Simulation summary

Within r2SCAN, ZrTa3C4 (Pm-3m) is found to have a temperature coefficient of resistivity at 300 K of 0.40 % per K, a volume resistivity at 77 K of 3.4 micro-ohm cm, a 8 nm wire resistivity at 300 K along the best of three axes of 27 micro-ohm cm, a current-weighted carrier mean free path ℓ (300 K) of 4.3 nm, a Drude momentum relaxation time at 300 K of 4.4 fs and a Wiedemann–Franz electronic thermal conductivity at 300 K of 35 W/m-K. ScZrN (No. 187) was studied in r2SCAN, where its temperature coefficient of resistivity at 300 K equals 0.38 % per K, its volume resistivity at 77 K equals 7.8 micro-ohm cm, its 8 nm wire resistivity at 300 K along the best of three axes equals 64 micro-ohm cm, its current-weighted carrier mean free path ℓ (300 K) equals 10 nm, its Drude momentum relaxation time at 300 K equals 22 fs and its Wiedemann–Franz electronic thermal conductivity at 300 K equals 15 W/m-K. ordered TiGe1.5Si0.5 (No. 20) was studied in r2SCAN, where its temperature coefficient of resistivity at 300 K equals 0.39 % per K, its volume resistivity at 77 K equals 1.5 micro-ohm cm, its 8 nm wire resistivity at 300 K along the best of three axes equals 27 micro-ohm cm, its current-weighted carrier mean free path ℓ (300 K) equals 11 nm, its Drude momentum relaxation time at 300 K equals 14 fs and its Wiedemann–Franz electronic thermal conductivity at 300 K equals 53 W/m-K. tin triphosphide (SnP3) (No. 166) was studied in r2SCAN, where its temperature coefficient of resistivity at 300 K equals 0.38 % per K, its volume resistivity at 77 K equals 3.8 micro-ohm cm, its 8 nm wire resistivity at 300 K along the best of three axes equals 38 micro-ohm cm, its current-weighted carrier mean free path ℓ (300 K) equals 12 nm, its Drude momentum relaxation time at 300 K equals 13 fs and its Wiedemann–Franz electronic thermal conductivity at 300 K equals 27 W/m-K. Within PBEsol with spin–orbit coupling, Hf3In (No. 221) is found to have a temperature coefficient of resistivity at 300 K of 0.35 % per K, a volume resistivity at 77 K of 6.1 micro-ohm cm, a 8 nm wire resistivity at 300 K along the best of three axes of 49 micro-ohm cm, a current-weighted carrier mean free path ℓ (300 K) of 4.9 nm, a Drude momentum relaxation time at 300 K of 12 fs and a Wiedemann–Franz electronic thermal conductivity at 300 K of 23 W/m-K. Within r2SCAN, ordered Ba0.5Sr0.5Si (No. 38) is found to have a temperature coefficient of resistivity at 300 K of 0.37 % per K, a volume resistivity at 77 K of 7.5 micro-ohm cm, a 8 nm wire resistivity at 300 K along the best of three axes of 47 micro-ohm cm, a current-weighted carrier mean free path ℓ (300 K) of 10 nm, a Drude momentum relaxation time at 300 K of 23 fs and a Wiedemann–Franz electronic thermal conductivity at 300 K of 14 W/m-K. D022 VNi3 was studied in r2SCAN, where its temperature coefficient of resistivity at 300 K equals 0.39 % per K, its volume resistivity at 77 K equals 1.3 micro-ohm cm, its 8 nm wire resistivity at 300 K along the best of three axes equals 27 micro-ohm cm, its current-weighted carrier mean free path ℓ (300 K) equals 9.6 nm, its Drude momentum relaxation time at 300 K equals 24 fs and its Wiedemann–Franz electronic thermal conductivity at 300 K equals 54 W/m-K. Within r2SCAN, Zr3Rh4 (No. 148) is found to have a temperature coefficient of resistivity at 300 K of 0.35 % per K, a volume resistivity at 77 K of 28 micro-ohm cm, a 8 nm wire resistivity at 300 K along the best of three axes of 140 micro-ohm cm, a current-weighted carrier mean free path ℓ (300 K) of 2.0 nm, a Drude momentum relaxation time at 300 K of 5.5 fs and a Wiedemann–Franz electronic thermal conductivity at 300 K of 5.4 W/m-K. scandium monosulphide (ScS) (No. 194) was studied in r2SCAN, where its temperature coefficient of resistivity at 300 K equals 0.39 % per K, its volume resistivity at 77 K equals 5.1 micro-ohm cm, its 8 nm wire resistivity at 300 K along the best of three axes equals 56 micro-ohm cm, its current-weighted carrier mean free path ℓ (300 K) equals 6.4 nm, its Drude momentum relaxation time at 300 K equals 13 fs and its Wiedemann–Franz electronic thermal conductivity at 300 K equals 16 W/m-K. Zr2ZnN (No. 63) was studied in r2SCAN, where its temperature coefficient of resistivity at 300 K equals 0.39 % per K, its volume resistivity at 77 K equals 11 micro-ohm cm, its 8 nm wire resistivity at 300 K along the best of three axes equals 55 micro-ohm cm, its current-weighted carrier mean free path ℓ (300 K) equals 3.1 nm, its Drude momentum relaxation time at 300 K equals 6.5 fs and its Wiedemann–Franz electronic thermal conductivity at 300 K equals 9.8 W/m-K. SmIr2Ge2 (No. 129) was studied in r2SCAN, where its temperature coefficient of resistivity at 300 K equals 0.35 % per K, its volume resistivity at 77 K equals 10 micro-ohm cm, its 8 nm wire resistivity at 300 K along the best of three axes equals 49 micro-ohm cm, its current-weighted carrier mean free path ℓ (300 K) equals 3.5 nm, its Drude momentum relaxation time at 300 K equals 6.2 fs and its Wiedemann–Franz electronic thermal conductivity at 300 K equals 15 W/m-K. Within PBEsol with spin–orbit coupling, 4H-gold (No. 194) is found to have a temperature coefficient of resistivity at 300 K of 0.34 % per K, a volume resistivity at 77 K of 0.74 micro-ohm cm, a 8 nm wire resistivity at 300 K along the best of three axes of 9.5 micro-ohm cm, a current-weighted carrier mean free path ℓ (300 K) of 26 nm, a Drude momentum relaxation time at 300 K of 21 fs and a Wiedemann–Franz electronic thermal conductivity at 300 K of 220 W/m-K.